Calculated properties

Q: What does TASK give for an As dangling bond (backed by two Ga and one As) with O in place of the As near the interface of Al2O3 on As-terminated GaAs(001) (1.2 Å into the GaAs from interface 2, the lower As-terminated (001) face of GaAs against Al2O3) (remark: one site in one model; one charge is only metastable; a nearby site is lower; a lower state of another sort isn't counted; includes a wider rearrangement of the stack; the same calculation in HSE06 missed its lab check)?
A: The transition level above valence band of GaAs (0/-1) is -0.08 eV.

Task: estimate the HSE06 result for an O atom (bonded to 3 Hf at 2.05 to 2.21 Å; 3.1 Å from the defect's centre; 3.4 Å into the amorphous HfO2 from the interface) at an O vacancy with added 2 F (charge 0; 1.4 Å into the amorphous HfO2 from the interface) in a stack of a-HfO2-coated a-InGa3Zn2O8 (remark: one small model of the interface; includes a wider rearrangement of the stack).
Answer: intrinsic-atomic-orbital (IAO) charge of O (ground state) -0.78 e

Q: What does HSE06-D3//r²SCAN+rVV10 give for acetylacetone (enol) adsorbed on hydroxylated tetragonal SrTiO3(001), SrO-ended, with 3.3 OH that bridge two Sr and 3.3 lattice OH per nm² (0.83 intact molecules per nm²) (remark: not checked against measurements; the real surface's reconstruction is left out; the surface is metastable, as it has a lower form; at best metastable, as a reacted form is lower in r2SCAN+rVV10; a bond of the surface opens)?
A: The adsorption energy (negative if bound) is -1.50 eV.

Task: estimate the r²SCAN result for Ni on Ti's site in anatase TiO2 (I41/amd) (net spin 0 μB at charge 0 and 1 μB at charge -1) (remark: the same atoms are lower as another defect; this method missed its lab check).
Answer: transition level above valence band (0/-1) 0.98 eV and transition level below conduction band (0/-1) 1.55 eV

Task: estimate the HSE06 result for a Si atom (bonded to 3 Si at 2.34 to 2.35 Å; 3.8 Å from the defect's centre; 3.4 Å into the Si from the interface) at a Si vacancy (charge -1; spin moment 1 μB; 3.4 Å into the Si from the interface) in a stack of pseudomorphic Si0.5Ge0.5 on Si(001) (remark: one small model of the interface; atoms move off their sites).
Answer: intrinsic-atomic-orbital (IAO) charge of Si (ground state) -0.06 e

Task: estimate the r²SCAN result for an In atom (neighbours O at 2.07, 2.09, 2.13, 2.16 and 2.17 Å; nearest metal Zn at 3.21 Å; 2.67 Å from the defect) at interstitial H (charge +1; as a hydroxyl; nearest metals In at 2.7 Å, In at 2.7 Å, In at 2.9 Å, Zn at 3.1 Å and In at 3.1 Å) in non-crystalline In–Ga–Zn oxide with [In]:[Ga]:[Zn] = 10:1:1 (remark: such values missed their lab check, which had only other elements; a learned potential made the glass; the sign means little, as η is near 1).
Answer: quadrupole coupling C_Q of ¹¹⁵In -59 MHz and field-gradient asymmetry η 0.90

Task: estimate the r²SCAN+rVV10 result for the band of the Si-O stretch of OH bonded to Si (the higher in wavenumber of 2 such; 2 modes per cell) at the reacting site after the step O-H* + SiMe3(NMe2) → O-SiMe2(NMe2)* + CH4 on amorphous SiO2 with 4.1 OH per nm² (1.5 nm² cell) (remark: such values missed their lab check in r2SCAN+rVV10; one small patch, and a learned potential made the glass; noisy force constants; the product may have lower forms).
Answer: harmonic wavenumber of the band's lowest mode 983 cm-1, harmonic wavenumber of the band's highest mode 1009 cm-1, harmonic wavenumber (as seen by a field normal to the surface) 1005 cm-1 and harmonic wavenumber (as seen by a field parallel to the surface) 983 cm-1

Task: estimate the binary-encounter-Bethe (BEB) theory on G0W0 levels//ωB97X-D3(BJ) result for gaseous In(hmds) (name: (bis(trimethylsilyl)amido)indium) (remark: this method missed its lab check).
Answer: peak total electron-impact ionization cross section 33.5 Å²

Task: estimate the harmonic transition-state theory on r²SCAN+rVV10//rev-vdW-DF2 result for the reaction MoOCl4* → MoCl4* + O* on Si-terminated Mo3Si(110) precovered with 8.9 Si per nm² (1.35 nm² cell) (remark: the same calculation in rev-vdW-DF2 missed its lab check on clean surfaces' barriers; an adsorbed state may be short-lived; it may split as it lands; the surface itself rearranges; only an estimate, as no saddle converged; may be too fast, as any rise to the separated fragments isn't counted).
Answer: log10 of the forward rate constant in s⁻¹ (200 °C) -3.0, log10 of the forward rate constant in s⁻¹ (300 °C) -0.2 and log10 of the forward rate constant in s⁻¹ (400 °C) 1.8

Task: estimate the r²SCAN+rVV10 result for a free-standing (010) film of 10 cation layers cut from β (C2/m) Ga2O3 (indexed on a 12.2 × 3.0 × 5.8 Å cell, with 2 × (3 O replaced by 2 N) on each face per 69 Å² cell) (remark: not checked against measurements; it may have no barrier to the lower form; only metastable).
Answer: surface stress along the cell's 5.81 Å edge (positive if tensile) -0.31 N/m, surface stress perpendicular to the cell's 5.81 Å edge (positive if tensile) 1.02 N/m and magnitude of the shear surface stress along the cell's 5.81 Å edge 0.88 N/m

Q: What does PBEsol on HSE06 geometries give for Y on Hf's site next to interstitial H in HfZrO4 (Pc) (polar orthorhombic phase, Hf and Zr in alternate (001) planes, charge +1, spin 1/2, about C1 symmetry, nucleus: Zr with 7 O at 2.06 to 2.24 Å, 2.16 Å from the atom with the most spin)?
A: The quadrupole coupling eQVzz/h of ⁹¹Zr is 31.3 MHz and the net spin on the atom (in its Voronoi cell) is -0.013 electrons.

Q: What does DD-r²SCAN give for Pd on Al's site in wurtzite AlN (P63mc) (net spin 2 μB at charge -1 and 1 μB at charge -2)?
A: The mass-weighted displacement ΔQ between the charge states (-1/-2) is 1.47 amu^½ Å and the largest displacement of an atom between the charge states (-1/-2) is 0.11 Å.

Task: estimate the HSE06 on r²SCAN+rVV10 geometries result for layered hexagonal (held flat) Zn0.67Mg0.33O with Sr on 4.17% of the cation sites (stress-free, one quasi-random Zn30Mg16Sr2O48 cell) (remark: not checked against measurements).
Answer: highest filled level relative to the wurtzite phase's (aligned at the anions) 0.30 eV and lowest empty level relative to the wurtzite phase's (aligned at the anions) 0.10 eV

Task: estimate the RPBE on rescaled r²SCAN geometries result for a free-standing (001) nanofilm (thickness 2.85 nm) of TaP (I4_1md) (Ta-terminated upper face, dissimilar lower face, 20 atomic layers) (remark: not checked against measurements).
Answer: excess energy over the bulk crystal (0 K) 0.159 eV/atom and excess energy per nominal surface area (0 K) 2.27 J/m²

Q: What does LAK with a full core hole on r²SCAN geometries give for an O atom (neighbours In at 2.02 Å (which has 5 O), In at 2.08 Å (6 O), In at 2.09 Å (5 O)) in amorphous In-Ga oxide (In:Ga = 1:1) (defect-free, quenched sample 6, 1 eV broadening, energy scale calibrated to ZnO's measured peak) (remark: such values missed their lab check; a learned potential made the glass)?
A: The onset of the O K-edge absorption (where the cross-section reaches 0.25 Mb) is 531.53 eV, the centroid of the O K-edge absorption (over 528 to 548 eV) is 538.28 eV, the peak energy of the O K-edge absorption (1st of 3 peaks) is 533.2 eV, the peak energy of the O K-edge absorption (2nd of 3 peaks) is 535.5 eV and the peak energy of the O K-edge absorption (3rd of 3 peaks) is 537.9 eV.

Task: estimate the harmonic transition-state theory on optB88-vdW//rev-vdW-DF2 result for the reaction Ni(CH2CHCH)(Cp)* → Ni(Cp)* + CH2CHCH* on Ni-terminated δ-Ni2Si(100) (axes b < a < c) (remark: the same calculation in rev-vdW-DF2 missed its lab check on barriers; an adsorbate's ring lies on the surface, and has nearly left its metal).
Answer: log10 of the forward rate constant in s⁻¹ (200 °C) 9.4, log10 of the forward rate constant in s⁻¹ (300 °C) 10.1 and log10 of the forward rate constant in s⁻¹ (400 °C) 10.6

Q: What does r²SCAN+rVV10 give for Ge(100)-(2×1), with one H on each dimer atom, after adsorbing 1.6 HF per nm² (1.28 nm² cell) (remark: a rebuilt layer, which a real surface needn't reach)?
A: The mean Bader charge (added H bonded to 1 Ge) is -0.32 e and the mean H-Ge bond length (added H bonded to 1 Ge) is 1.537 Å.

Task: estimate the HSE06 on r²SCAN geometries result for a Zn atom (bonded to 4 O; to 5 O without the defect; 1.86 Å from the defect) at an O vacancy (charge 0; the missing O was bonded to 4 Zn; nearest metals Zn at 1.6 Å, Zn at 1.7 Å, Zn at 1.9 Å, Zn at 2.4 Å and Zn at 3.1 Å) in a-Ga-Zn-O (cation ratio Ga:Zn = 1:5) (remark: such values missed their lab check; a learned potential made the glass).
Answer: quadrupole coupling C_Q of ⁶⁷Zn -19.1 MHz

Q: What does r²SCAN+rVV10 give for the etch step *Ga + *AsH + HCl(g) + H2O(g) → *Ga-Cl + *AsH-H + H2O(g) (HCl splitting its H-Cl bond over Ga and AsH, with H2O as the proton's relay) on GaAs(100)-(2×2), ending in As dimers with one H each (1.28 nm² cell) (remark: not checked against measurements)?
A: The activation barrier (from the adsorbed state) is 0.85 eV, the transition-state energy (relative to the separated reactants) is 0.08 eV and the reverse barrier (from the adsorbed products) is 1.13 eV.

Q: What does r²SCAN+rVV10 give for Zn-W co-doped h-BN-like GaN (6.25% Zn, 2.08% W of cation sites), constrained to be planar (relaxed lattice parameters and positions (zero stress), one Ga44Zn3WN48 SQS, no configurational averaging)?
A: The effective coordination number of Ga is 3.5, the mean bond length of Ga is 1.938 Å, the effective coordination number of Zn is 3.3, the mean bond length of Zn is 1.988 Å, the effective coordination number of W is 3.9 and the mean bond length of W is 1.901 Å.

Task: estimate the DD-PBE0 on HSE06 geometries result for a defect pair of a carbon-for-boron substitution and a carbon-for-boron substitution in cubic BN (charge +1, spin 1/2, about Cs symmetry, nucleus: B with 4 N at 1.55 to 1.60 Å, 2.56 Å from the atom with the most spin, mean of 2 alike).
Answer: isotropic ¹¹B hyperfine coupling a 5.38 MHz, axial ¹¹B hyperfine coupling b (A∥ = a + 2b) 1.23 MHz, quadrupole coupling eQVzz/h of ¹¹B 0.51 MHz and net spin on the atom (in its Voronoi cell) 0.009 electrons

Q: What does transition-state theory on r²SCAN+rVV10 give for the reaction Al-O + H2 → Al-H + H-O of one molecule with one Al-O bond in a-HfAl2O5 (one bond selected for low E_TS, r = 1.8 Å, CN(attacked Al) = 4 O, CN(leaving O) = 3 Al, θ(Al–O–Al) = 120° and 131° relative to the bond) (remark: not checked against measurements; a learned potential made the glass; other bonds change too; the search is unsure in glasses with a metal; rough, as the saddle's unstable mode wasn't resolved; no tunnelling or back reaction)?
A: The log10 of the rate constant in s⁻¹ (once the molecule is beside the bond, 400 °C) is 11.0 and the log10 of the rate constant in s⁻¹ (once the molecule is beside the bond, 900 °C) is 11.5.

Q: What does TASK give for C on Si's site with added H near the interface of SiO2 on Si0.75Ge0.25(001) strained to Si (depth in Si0.75Ge0.25 = 3.5 Å, relative to interface 1) (remark: one site in one model; one charge is only metastable; the same calculation in HSE06 missed its lab check)?
A: The transition level above valence band of Si0.75Ge0.25 (+1/0) is -0.68 eV.

Q: What does r²SCAN-D4/SMD//B3LYP-D4 give for the aqueous cleavage of the Si-N bond of Si(NH2)2(OH)-NH2 (a cluster model of silicon nitride) by two HF (3 further explicit waters, etchant at 1 mol/L, its parts already together, a second alternative to the lowest path found, associative path) (remark: this method missed its lab check; ωB97M-V's Si-N barriers are far below those from measured etch rates)?
A: The Gibbs energy barrier at 25 °C (largest rise from the reactants or any minimum reached first) is 46.2 kJ/mol.

Task: estimate the PBE0-D3(BJ) on r²SCAN+rVV10 geometries result for the reaction Al-O + HCl → Al-Cl + H-O of one molecule with one Al-O bond in a-Al2SiO5 (average of 2 typical bonds) (remark: barely checked against measurements; a learned potential made the glass; probably about 0.2 eV too low, to judge by coupled cluster on molecules; the search is unsure in glasses with a metal; many such bonds gave no path; the molecule may have easier ways to react; at some sites the attacked bond doesn't fully break; at some sites a higher saddle may lie on the way).
Answer: transition-state energy (relative to the free gas and the empty glass) 3.02 eV

Q: What does HSE06 give for the Si3≡Si• center with its central Si replaced by B near the interface between Si2N2O and Si(001) (z = 1.0 Å into Si, with z = 0 at interface 2) (remark: one site in one model)?
A: The net spin moment (charge state -1) is 1 μB, the length of the B atom's shortest bond, to Si (charge state -1) is 2.046 Å, the intrinsic atomic orbital (IAO) charge of the B atom (charge state -1) is -0.69 e and the largest Hirshfeld spin of one atom, on B (charge state -1) is 0.43 μB.

Task: estimate the HSE06 (partly with r²SCAN force constants) + T-matrix and Boltzmann transport result for a manganese-for-zinc substitution in GaInZnO4 (R3m) (ordered structure, charge state +3, 2 unpaired electrons, free-carrier scattering neglected, defect concentration 1 × 10²⁰ cm⁻³) (remark: the same calculation in r2SCAN missed its lab check on dopants that give free carriers; the defect's scattering is probably a little low; leaves out scattering by the defect's spin or reorientation; the real, disordered material conducts heat much less well).
Answer: lattice thermal conductivity at 300 K (perpendicular to c) 18.1 W/(m K) and lattice thermal conductivity at 300 K (along c) 11.7 W/(m K)

Q: What does harmonic transition-state theory on optB88-vdW//rev-vdW-DF2 give for the elementary step RhCl(CO)* → RhCl* + CO* on Rh(211) in the presence of 5.6 preadsorbed CO per nm² (1.07 nm² of surface per periodic cell) (remark: the same calculation in rev-vdW-DF2 missed its lab check on clean surfaces' barriers; an adsorbed state may be short-lived; the saddle has no imaginary mode on a rigid slab; the saddle is mainly another motion than the bond's breaking)?
A: The log10 of the forward rate constant in s⁻¹ (200 °C) is 10.9, the log10 of the forward rate constant in s⁻¹ (300 °C) is 11.1 and the log10 of the forward rate constant in s⁻¹ (400 °C) is 11.3.

Task: estimate the r²SCAN ΔSCF on r²SCAN+rVV10 geometries result for a surface Al atom (bonded to 6 Al, and to Cl of the adsorbate; 0.4 Å above the adsorbate-free surface's top heavy atom) beside reacted SiHCl3 (split into Cl2HSi (on Al) and Cl (on Al)) on Al(111) (clean surface) (coverage = 0.91/nm2) (remark: its lab check passed, but had no case like this; other products may be lower).
Answer: core-level Al 2p3/2 binding energy (from the Fermi level, calibrated to one measured line) 73.03 eV, core-level Al 2p3/2 binding-energy shift (relative to the substrate's own line) 0.38 eV, initial-state part of the Al 2p3/2 shift (relative to the substrate's own line) 0.31 eV and final-state (screening) part of the Al 2p3/2 shift (relative to the substrate's own line) 0.07 eV

Q: What does PBEsol give for amorphous Ni30Al45C25 (melt-quenched) (remark: some light atoms bonded to each other; not fully relaxed; a learned potential made the glass)?
A: The typical distance from C to the nearest C is 1.40 Å, the typical distance from C to the nearest Ni is 1.99 Å, the typical distance from C to the nearest Al is 2.04 Å, the typical distance from Ni to the nearest Ni is 2.51 Å, the typical distance from Ni to the nearest Al is 2.38 Å and the typical distance from Al to the nearest Al is 2.69 Å.

Task: estimate the transition-state theory on RPBE//r²SCAN+rVV10 result for the etch step (*N)2TiF2 + HF(g) + H2O(g) → (*N)TiF3 + *NH + H2O(g) (HF breaking the Ti-N back bond, with H2O as the proton's relay; once the site has reacted with 1 HF; Ti in place of the reacting Si atom; the site also has a dative bond to *NH2) on β-Si3N4(0001) terminated with 6.0 NH2/nm² and 6.0 NH/nm² (simulation cell with a 1.50 nm² cross-section parallel to the surface) (remark: r2SCAN+rVV10 missed its lab check on barriers).
Answer: log10 of the rate constant of crossing the barrier in s⁻¹ (from the adsorbed state, 25 °C) -6.4, log10 of the rate constant of crossing the barrier in s⁻¹ (from the adsorbed state, 250 °C) 1.2 and log10 of the rate constant of crossing the barrier in s⁻¹ (from the adsorbed state, 600 °C) 5.3

Task: estimate the G0W0@r²SCAN + r²SCAN relaxation energies result for interstitial F in MgZn3Se4 (P-43m) (an ordered alloy) (remark: a lower state may be missing; the host's gap may be too narrow; not converged with the cell's size; not checked against measurements).
Answer: transition level above valence band (+1/-1) 0.67 eV